Computed values

| Crystal | System | Method | Remark | Highest-frequency Γ mode without LO–TO splitting [cm-1] |
|---|---|---|---|---|
| NbS2 | sheet | PBEsol | without LO-TO splitting | 388 |